DFT results

Formula & Space group & System & Method & Remark & Defect formation energy [eV] \\
\hline
Al$_6$In$_2$AsSb$_7$ & No. 156 & neutral Sb antisite on the In site (next to 3 As and 1 Sb), vs. pure elements, 48 atoms/cell & r2SCAN+D3(BJ)-ATM & doubtful: it includes the strain energy of another functional's geometry & 1.83 \\
BaInTaO5 & C2/c & neutral In-on-Ta antisite, 32-atom cell, from the pure elements & HSE06 & - & 10.02 \\
Cd$_4$SSe$_3$ & No. 6 & neutral Se antisite on the Cd site (site 5 of 8), vs. pure elements, 32 atoms/cell & LDA & doubtful: it includes the strain energy of another functional's geometry & 2.77 \\
MoP & P63/mmc & neutral P interstitial, under +1% of biaxial strain in the (0001) plane, 36-atom cell, P-rich & PET-OMAD-S (machine-learned potential) & - & 2.60 \\
Pb$_3$TeO$_4$I$_2$ & No. 5 & neutral Pb vacancy (site 3 of 3), vs. pure elements, 30 atoms/cell & r²SCAN & - & 4.31 \\
AuSrO$_2$ & No. 12 & neutral O vacancy (5-fold site), vs. pure elements, 24 atoms/cell & r²SCAN & - & 2.50 \\
ScPd5S & P4/mmm & neutral Pd vacancy (11-fold site), 28-atom cell, from the pure elements & optB88-vdW & doubtful: it includes the strain energy of another functional's geometry & 0.87 \\
NiSiP$_2$ & No. 115 & neutral Si vacancy, vs. pure elements, 32 atoms/cell & HSE06 & doubtful: it includes the strain energy of another functional's geometry & 2.88 \\
Cd$_3$B$_2$O$_6$ & No. 2 & neutral Cd vacancy (site 3 of 3), vs. pure elements, 44 atoms/cell & r2SCAN+D3(BJ)-ATM & doubtful: it includes the strain energy of another functional's geometry & 5.52 \\
Y$_3$LaAs$_4$ & No. 65 & neutral Y antisite on the La site, vs. pure elements, 32 atoms/cell & LDA & doubtful: it includes the strain energy of another functional's geometry & 0.07 \\
Pt$_{14}$CrMo & No. 123 & neutral Cr antisite on the Pt site (site 3 of 5), vs. pure elements, 32 atoms/cell & r²SCAN & - & -0.82 \\
TiYNO$_2$ & No. 24 & neutral N vacancy, vs. pure elements, 40 atoms/cell & r²SCAN & - & 3.37 \\
BiNa$_2$SbTe$_4$ & No. 10 & neutral Te vacancy (next to 2 Bi, 3 Na and 1 Sb), vs. pure elements, 32 atoms/cell & PET-OMat-S (machine-learned potential) & - & 1.72 \\
MgLa2Rh3Ge4 & P-4m2 & neutral Rh-on-Ge antisite (site 1 of 3), 30-atom cell, from the pure elements & optB88-vdW & doubtful: it includes the strain energy of another functional's geometry & 0.96 \\
Cr$_3$Ta$_4$ & No. 191 & neutral Ta vacancy (15-fold site), 28-atom cell, Cr-rich growth conditions & WC & doubtful: it includes the strain energy of another functional's geometry & 4.81 \\
NiIrSe$_4$ & No. 12 & neutral Se vacancy (next to 2 Ir and 1 Ni), vs. pure elements, 36 atoms/cell & PET-OMat-S (machine-learned potential) & doubtful: it includes the strain energy of another functional's geometry & 1.46 \\